RPBE-D3//r²SCAN+rVV10 predicts that AlMe3 adsorbed on Si0.5Ge0.5(100)-(2×1), with one H on each dimer atom (coverage 0.82 per nm², reacted: split into AlC2H6 (on Ge) and CH3 (on Si), 1 Al-C bond opened) (remark: not checked against measurements; one random arrangement of the alloy; counts from the monomer, though the vapour can be largely dimers; other products may be lower) has a reactive adsorption energy from the gas (negative if exothermic) of -0.86 eV.

r²SCAN ΔSCF gives a Zn atom (neighbours O at 1.95, 1.97 and 2.03 Å; H at 1.61 Å; nearest metal Zn at 2.80 Å; 1.61 Å from the defect) at interstitial H (charge -1; as H on metal; nearest metals Zn at 1.6 Å, Zn at 1.9 Å, In at 2.5 Å, Zn at 2.7 Å and In at 2.8 Å) in a-InGaZnO$_{4}$ obtained at a quenching rate of 3 K ps⁻¹ (remark: not checked against measurements; a learned potential made the glass; usually not the lowest form at this charge; includes a lasting rearrangement of the glass; without the cell's charged background, about 0.2 eV higher per unit of positive charge) a core-level Zn 2p binding-energy shift (relative to its element's mean in the defect-free film) of -0.08 eV.

rev-vdW-DF2 gives ZnCl* → Zn* + Cl* on Rh(111) a Zn-Cl distance in the transition state (breaking bond) of 2.54 Å, a magnitude of the transition state's imaginary frequency (rigid slab) of 36 cm-1, a net Bader charge on the adsorbate in the transition state of 0.00 e and a zero-point correction to the forward barrier of -0.01 eV.

rev-vdW-DF2 predicts that WCl$_{6}$(g) = W(s) + 3 Cl$_{2}$(g) (remark: this method missed its lab check, putting depositions too far uphill) has an electronic reaction energy of 6.43 eV, a reaction free energy with each gas at 1 bar (200 °C) of 5.00 eV, a reaction free energy with each gas at 1 bar (300 °C) of 4.72 eV and a reaction free energy with each gas at 1 bar (400 °C) of 4.45 eV.

PBE0-D3(BJ) predicts that the gas-phase reaction SbEt3 → SbHEt2 + C2H4 (remark: not checked against measurements) has a reaction enthalpy at 298 K of 120.9 kJ/mol and a reaction entropy at 298 K and 1 bar of 163 J/(mol K).

scalar-relativistic ωB97M-V predicts that a two-atom system of uncharged Na and Ga in free space (lowest state found, referenced to the free atoms) (remark: not checked against measurements) has an interaction energy (1.6 Å apart) of 5.780 eV, an interaction energy (1.8 Å apart) of 3.039 eV, an interaction energy (2 Å apart) of 1.504 eV, an interaction energy (2.2 Å apart) of 0.502 eV, an interaction energy (2.4 Å apart) of -0.040 eV and an interaction energy (2.6 Å apart) of -0.451 eV.

DFT-HSE06 gives interstitial H atom in the vicinity of the a-HfO$_{2}$/a-SiO$_{2}$ interface (4.0 Å inside a-HfO$_{2}$ from interface 2, coordinated by 1 O (q = +1) or 3 Hf (q = -1)) (remark: one site in one model; the H stays a proton, with its electrons on the stack's own atoms; this method missed its lab check) an isotropic Hf-177 hyperfine coupling of the atom with the most spin (charge state 0) of 71.4 MHz.

DFT-r2SCAN predicts that an O atom (bonded to 2 In and 1 Ga; 3.99 Å from the defect) at interstitial H (charge +1; as a hydroxyl; nearest metals Zn at 2.3 Å, In at 2.5 Å, Zn at 2.6 Å, In at 2.6 Å and In at 2.8 Å) in a-In–Ga–Zn–O with cation ratio In:Ga:Zn = 2:2:1 (remark: such values missed their lab check; a learned potential made the glass) has a quadrupole coupling C_Q of ¹⁷O of 5.03 MHz and a field-gradient asymmetry η of 0.59.

r²SCAN+rVV10 predicts that the etch step (*O)2SiF(OH) + HF(g) + NH3(g) → (*O)2SiF2 + H2O(g) + NH3(g) (HF replacing OH, with NH3 as the proton's relay) on geminal-silanol-terminated α-quartz SiO$_{2}$(0001) (9.7 OH nm⁻²) (1.44 nm² surface cell) has a highest occupied level of the slab (before the step, relative to vacuum) of -8.19 eV, a lowest unoccupied level of the slab (before the step, relative to vacuum) of -1.93 eV, a highest occupied level of the slab (after the step, with any gaseous product gone, relative to vacuum) of -8.17 eV and a lowest unoccupied level of the slab (after the step, with any gaseous product gone, relative to vacuum) of -1.95 eV.

DFT-r2SCAN predicts that Cl interstitial in an amorphous Ga-Zn mixed oxide (Ga:Zn = 2:1 by moles of metal) (at a site where it rests at charge -1 as a chloride ion, with Cl bonded to Ga at 2.36 Å, Fermi level at the conduction band minimum, against ½Cl2) (remark: a learned potential made the glass; not checked against measurements; one site in one model) has a formation energy (charge -1) of -1.73 eV.

rev-vdW-DF2 predicts that AlH(Me-amd) adsorbed on Al-terminated θ-CuAl2(001) (Me-amd: N,N'-dimethylacetamidinate) (remark: this method missed its lab check) has a formation energy (against Al(s), CH4(g), NH3(g) and H2(g)) of 2.32 eV.

r²SCAN+rVV10 predicts that a bilayer of H-MoSTe (S-Mo-Te from the bottom) on WSe2 sliding from AbA BaB to AbA CbC stacking (stacking written from the bottom layer up, anion sites capitalized, lattice mismatch fully accommodated by strain) (remark: not checked against measurements) has an interlayer binding energy (in AbA BaB stacking) of 21.87 meV/Å², a sliding barrier (out of AbA BaB stacking) of 19.81 meV per unit cell, a sliding barrier per area (out of AbA BaB stacking) of 2.069 meV/Å², a sliding barrier (out of AbA CbC stacking) of 8.99 meV per unit cell and a peak interlayer shear stress (out of AbA BaB stacking) of 472 MPa.

RPBE//rev-vdW-DF2 predicts that the elementary step Al(C$_{2}$H$_{5}$)$_{2}$(CH$_{3}$)* + * → Al(C$_{2}$H$_{5}$)$_{2}$* + CH$_{3}$* on Al-terminated Al$_{3}$Ti(110) (remark: this method puts whole depositions too far uphill) has a reaction energy (each species adsorbed separately) of -0.34 eV.

DD-PBE0 predicts that interstitial O in a non-crystalline In-Ga-Zn mixed oxide (In:Ga:Zn = 1:3:6 by moles of metal) (at a site where it relaxes in charge state 0 to a peroxide ion, with O–Zn bonds of 1.96 and 1.98 Å on one O and 2.01 and 2.07 Å on the other) (remark: a learned potential made the glass; not checked against measurements, and a related check on crystals missed; one site in one model; includes a lasting rearrangement of the glass) has a transition level below conduction band (0/-2) of 1.57 eV and a transition level above valence band (0/-2) of 2.22 eV.

r²SCAN+rVV10 predicts that monoclinic ZrO$_{2}$, space group P21/c, doped with strontium (3.12% of cation sites) and containing 1.56% compensating oxygen vacancies (σ = 0, single SQS configuration, Zr$_{31}$SrO$_{63}$) has a mean Born effective charge of Sr of 2.68 e, a mean Born effective charge of Zr of 5.27 e and a mean Born effective charge of O of -2.64 e.

LAK on r²SCAN geometries predicts that a Ga atom (bonded to 4 O; 2.44 Å from the defect) at interstitial H (charge +1; as a hydroxyl; nearest metals Ga at 2.4 Å, In at 2.5 Å, Ga at 2.6 Å, In at 2.7 Å and Ga at 2.8 Å) in a-In-Ga-O (cation ratio In:Ga = 1:2) (remark: such values missed their lab check; a learned potential made the glass) has a quadrupole coupling C_Q of ⁷¹Ga of -7.9 MHz.